DFT results

Task: estimate the PBE result for N₃NbTaTi (space group P3m1).
Answer: formation energy from the elements -1.22 eV/atom

Q: What does LDA give for Ga₃P₂Sb (space group P2/m) (remark: doubtful: it includes the strain energy of another functional's geometry)?
A: The formation energy from the elements is 0.02 eV/atom.

Task: estimate the PBEsol result for SnTe₂Zn (space group Cm).
Answer: formation energy from the elements -0.22 eV/atom

Q: What does PBE give for CCr₄Fe₂ (space group Fd3̄m)?
A: The formation energy from the elements is 0.04 eV/atom.